Computed values

Crystal, Symmetry, Method, Remark, Mixing energy relative to RbK₂OCl and CsK₂OCl in the P4/mbm structure [meV atom⁻¹]
K₄RbCsO₂Cl₂, P4/m, r2SCAN-L, doubtful: the cell and its end members may not have kept one structure, 3.128